compound	system	method	clamped-ion piezoelectric constant e33 [C/m²]	internal-strain part of the piezoelectric constant e33 [C/m²]	clamped-ion elastic constant C33 [GPa]
wurtzite AlN with Gd on 8.33% of the cation sites	(0001) film at -2% biaxial strain, one quasi-random Al44Gd4N48 cell, single domain	r2SCAN+rVV10	-0.59	1.81	473